{"compound": "monoclinic Ga3In2Ge", "space_group": "Pm", "method": "HSE06 hybrid DFT", "remark": "doubtful: the cell and its end members may not have kept one structure", "energy relative to the composition-weighted average of InGa2 and InGe2 in their I4/mmm forms [meV/atom]": -1.883}